First-principles data

| compound | system | method | remark | result |
|---|---|---|---|---|
| amorphous 4:1:1 indium-gallium-zinc oxide | O atom (bonded to 3 In and 1 Ga; 2.64 Å from the defect) at an O vacancy holding one H (charge +1; as H on metal; the missing O was bonded to 2 In and 2 Ga; nearest metals Ga at 1.8 Å, Ga at 2.0 Å, In at 2.3 Å, In at 2.4 Å and Ga at 3.4 Å) | r2SCAN | such values missed their lab check; a learned potential made the glass | ¹⁷O NMR quadrupolar coupling parameter C_Q 3.30 MHz; asymmetry parameter of the nuclear quadrupole interaction 0.75 |
| amorphous InGaZnO4 | O atom (bonded to 2 In, 1 Ga and 1 Zn; 3.07 Å from the defect) at interstitial H (charge -1; as a hydroxyl; nearest metals Zn at 2.6 Å, Zn at 2.7 Å, In at 2.7 Å, In at 2.9 Å and Zn at 3.4 Å) | HSE06 on r²SCAN geometries | such values missed their lab check; a learned potential made the glass; it may ionize in a larger cell; metals trap two of the electrons, and in HSE06 such forms are almost never as stable as charge +1 | ¹⁷O NMR quadrupolar coupling parameter C_Q 2.33 MHz |